Simulation summary

reaction C6H6* → cyclo[CCHCHCHCHCH]* + H* on Si-terminated tetragonal MoSi2(112) precovered with 16.9 Si per nm², 1.24 nm² cell
functional: harmonic transition-state theory on rev-vdW-DF2
remark: this method missed its lab check on clean surfaces' barriers; the surface itself rearranges; the layer rearranges into a lower form than its reference; the layer has a lower arrangement that the search missed; counts from the reactant's rearranged layer; the top may be too high, as its layer is in a higher form than the reactant's
log10(k_1/s⁻¹), forward step, T = 200 °C: -1.3
log10(k_1/s⁻¹), forward step, T = 300 °C: 1.1
log10(k_1/s⁻¹), forward step, T = 400 °C: 2.7
300 °C reverse rate constant per site at unit coverages, log10(k/s⁻¹): -6.8

gaseous PO2F, name: fluorodioxophosphorus
functional: binary-encounter-Bethe (BEB) theory on Hartree-Fock orbitals with an ωB97M-V threshold
remark: not checked against measurements
peak total electron-impact ionisation cross-section: 5.71 Å²
incident electron energy at maximum ionization cross section: 104 eV

SiClI₃ on Si-terminated MnP-type RhSi(011), axes b < a < c
functional: RPBE//rev-vdW-DF2
remark: the same calculation in rev-vdW-DF2 missed its lab check; some starts fell apart, so it may be short-lived
ΔE_ads (negative for stable adsorption): 0.43 eV
formation energy relative to HCl(g), SiH₄(g), HI(g) and H₂(g): -1.97 eV

TiN(111), with a full layer of O in the places of the next N, and H on one O in three, butylphosphonic acid adsorbed, 0.93 nm² cell, gas at 10 Pa
functional: transition-state theory on r²SCAN+rVV10
remark: not checked against measurements
log10 of the fractional coverage of physisorbed or chemisorbed intact molecules in equilibrium with the gas at 250 °C, not counting reactions: -0.3

surface reaction AlH₂(N(CH₃)₂)(ads) → AlH₂(ads) + N(CH₃)₂(ads) on Mo(110)
functional: optB88-vdW//rev-vdW-DF2
remark: the same calculation in rev-vdW-DF2 missed its lab check
barrier height from the adsorbed reactant to the transition state: 0.45 eV
transition-state level on the energy profile, with the gas-phase reactant as zero: -2.63 eV

GaAs:Sn (F-43m, N_Sn = 6.9×10²⁰ cm⁻³, 3.12% of Ga sites), periodic array of neutral dopants, at the undoped r2SCAN lattice, no spin-orbit coupling
functional: LAK on r²SCAN geometries
remark: the same calculation in HSE06 missed its lab check
theoretical energy gap change of the dopant-free host with an equal number of excess electrons in a homogeneous neutralizing background: -0.007 eV

SiCl₄ on the aminated (001) surface of monoclinic HfO₂, carrying 3.8 bridging NH₂ and 3.8 bridging OH groups per nm², coverage 0.95 per nm², intact
functional: rev-vdW-DF2//r²SCAN+rVV10
remark: not checked against measurements; the surface is metastable, as it has a lower form
binding energy to the surface (negative if bound): -1.05 eV

wurtzite AlN with 16.7% La on the cation sublattice, the La atoms filling neighboring basal planes in turn, stress-free, Al40La8N48 cell, single domain
functional: r²SCAN+rVV10
remark: not checked against measurements
33 component of the piezoelectric stress tensor e: 1.33 C m⁻²
31 component of the piezoelectric stress tensor e: -0.48 C m⁻²
15 component of the piezoelectric stress tensor e: -0.75 C m⁻²
e31,f: -0.97 C m⁻²

Si(100)-(2×1), with one H on each dimer atom, reaction Si-H* + HfCp(OMe)3 → Si-Hf(C5H5)(OMe)2* + MeOH (HfCp(OMe)3 = (cyclopentadienyl)trimethoxohafnium), 1.18 nm² cell
functional: rev-vdW-DF2//r²SCAN+rVV10
remark: r2SCAN+rVV10 missed its lab check on barriers
E_a from the adsorbed state: 1.14 eV
transition-state energy referenced to the reactants at infinite separation: 0.61 eV

zinc-blende aluminum arsenide in F4̄3m, interstitial O, charge -2
functional: DFT-HSE06
isotropic on-site force constant of O: 10.2 eV/Å²

HN(CH₃)₂* dissociation to CH₃NHCH₂* + H* at the (111) surface of rhodium
functional: rev-vdW-DF2
remark: this method missed its lab check
barrier height from the adsorbed reactant to the transition state: 0.70 eV
transition-state level on the energy profile, with the gas-phase reactant as zero: -0.70 eV

bare Cu(111), reaction [C4H9O3P]H* + MoCl5 → [C4H9O3P]MoCl4* + HCl at a full inhibitor layer of butylphosphonic acid (bound by BuPO3H2 → PC4H10O3* + ½ H2; 5.4 per nm²), 1.48 nm² cell
functional: optB88-vdW//r²SCAN+rVV10
remark: not checked against measurements; from a constrained structure, not a true saddle
transition-state energy referenced to the reactants at infinite separation: 2.82 eV

rupture of the Ge–O linkage of Ge(OH)₃-OH by HF acting together with H₃O⁺ in water, 3 further explicit waters, etchant at 1 mol/L, its parts already together, associative path
functional: r²SCAN-D4/SMD//B3LYP-D4
remark: this method missed its lab check; the change with temperature is unreliable
log10 of the Eyring rate constant per bond (s⁻¹) at 80 °C and 1 M preassociated etchant: 6.8

reaction IrCp(CO)2* → IrCp(CO)* + CO* on Ir(211)
functional: r²SCAN+rVV10//rev-vdW-DF2
remark: this method puts whole depositions too far uphill; a pose with a barely broken bond is lower
Δ_rE for separately adsorbed species: -0.86 eV

clean C54-TiSi₂(001), reaction MoCl5 → MoCl4* + Cl* at a full inhibitor layer of aniline (bound by aniline → C6H6N* + H*; 4.5 per nm²), less one molecule per cell,, 1.57 nm² cell
functional: rev-vdW-DF2//r²SCAN+rVV10
remark: not checked against measurements; from a constrained structure, not a true saddle; the inhibitors move aside, over an unknown barrier; the slab has a lower form
transition-state energy referenced to the reactants at infinite separation: -2.10 eV
E_a from the adsorbed state: -0.12 eV
change in transition-state energy on inhibition, inhibited minus uninhibited, most favourable site on each surface: 4.70 eV

threefold-coordinated Ga atom with one dangling bond and three N neighbours, near the interface between SiO₂ and the polar faces of GaN, 0.7 Å into the GaN from interface 1, the Ga face, (0001), of GaN against SiO2, total charge 0, reaction: Ga-H + H2O → Ga-OH + H2
functional: HSE06 + transition-state theory with a kT/h prefactor
remark: one path at one site in one model; the molecule starts bonded to another atom; an end point may not be fully relaxed; more than one step, with one saddle converged; not checked against measurements
log10 of the ZPE-corrected forward rate constant in s⁻¹ at 125 °C: -20.7
log10 of the ZPE-corrected forward rate constant in s⁻¹ at 400 °C: -6.7